Computed values

When a vacant O site near the interface of orthorhombic-phase Hf0.5Zr0.5O2(100) on amorphous Al2O3 (1.9 Å into the amorphous Al2O3 from interface 2, at a site bonded to 3 Al) is calculated with TASK (remark: one site in one model; a metastable level in HSE06; not converged with the cell's size; the same calculation in HSE06 missed its lab check), the transition level above valence band of orthorhombic Hf0.5Zr0.5O2 (+1/0) is 2.73 eV. When V_O + F near the interface of o-Hf0.5Zr0.5O2(100) on amorphous SiO2 (5.7 Å into the amorphous SiO2 from interface 1) is calculated with TASK (remark: one site in one model; the same calculation in HSE06 missed its lab check), the transition level above valence band of orthorhombic Hf0.5Zr0.5O2 (+1/0) is 3.07 eV.